DFT results

Compound; Space group; Case; Theory; Remark; Result
orthorhombic Co₂Mn₂N; Cmmm, no. 65; neutral Mn_Co center, calculated in a cell of 25 atoms; DFT (PBEsol); doubtful; "DOS within ~0.4 eV of EF 0.828 states/eV per atom; spin polarisation in the vicinity of the Fermi level 15.47 %; cell spin magnetic moment 30.23 μ_B; largest on-site spin moment 2.118 μ_B"
rhombohedral WSiC₂; R3m, no. 160; Cr_W center, 1 out of 7; r2SCAN+rVV10; doubtful: the cell isn't fully relaxed; "DOS within ~0.4 eV of EF 0.412 states/eV per atom; cell spin magnetic moment 0.004 μ_B; largest on-site spin moment 0.001 μ_B"
In2GaAs2Sb; P3m1; Te substituting for As (next to 4 In), 1 in 8; DFT-LDA; -; DOS within ~0.4 eV of EF 0.133 states/eV per atom
rhombohedral Pt₂LaSi; R3̄m, no. 166; neutral V_Si center, calculated in a cell of 32 atoms; DFT (PBE); -; DOS within ~0.4 eV of EF 0.503 states/eV per atom
hexagonal AlInTi₄C₂; P6̄m2, no. 187; neutral V_In center, calculated in a cell of 32 atoms; DFT-LDA; -; DOS within ~0.4 eV of EF 0.490 states/eV per atom
orthorhombic Ni₂Co₂W₃Fe; Cmm2, no. 35; -; DFT-LDA; -; "DOS within ~0.4 eV of EF 0.956 states/eV per atom; spin polarisation in the vicinity of the Fermi level 0.15 %; largest on-site spin moment 1.488 μ_B"
orthorhombic NiFe₇; Cmmm, no. 65; neutral Fe_Ni center, calculated in a cell of 32 atoms; r2SCAN meta-GGA; -; "DOS within ~0.4 eV of EF 0.531 states/eV per atom; spin polarisation in the vicinity of the Fermi level -40.98 %; cell spin magnetic moment 78.25 μ_B; largest on-site spin moment 2.828 μ_B"
hexagonal Ag₄B₃C; P6̄m2, no. 187; -; DFT (PBEsol); -; DOS within ~0.4 eV of EF 0.243 states/eV per atom
monoclinic Al₆MoTi; C2/m, no. 12; -; r2SCAN+rVV10; -; DOS within ~0.4 eV of EF 0.249 states/eV per atom
monoclinic tantalum trisulfide; P2₁/m, no. 11; P_S center (site 6 of 9), 1 out of 36; r2SCAN meta-GGA; -; DOS within ~0.4 eV of EF 0.114 states/eV per atom
rock-salt titanium nitride; Fm3̄m, no. 225; As_N center, 1 out of 16; DFT (PBEsol); -; DOS within ~0.4 eV of EF 0.418 states/eV per atom
tetragonal NbHfCN; P4/mmm, no. 123; P_C center, P doping level: 25%; BLYP; -; DOS within ~0.4 eV of EF 0.299 states/eV per atom
rhombohedral CSi₃; R3m, no. 160; -; GFN1-xTB (tight binding); -; DOS within ~0.4 eV of EF 0.116 states/eV per atom
tetragonal Ni₃Fe₃CoMn; P4̄m2, no. 115; -; revPBE; -; "DOS within ~0.4 eV of EF 1.112 states/eV per atom; spin polarisation in the vicinity of the Fermi level -32.26 %; largest on-site spin moment 2.833 μ_B"
tetragonal Ti₂Na₂Sb₂O; I4/mmm, no. 139; neutral Na_Ti center, calculated in a cell of 35 atoms; DFT (PBEsol); -; DOS within ~0.4 eV of EF 0.407 states/eV per atom
TaS2; -; sheet; DFT (PBEsol); doubtful; DOS within ~0.4 eV of EF 0.606 states/eV per atom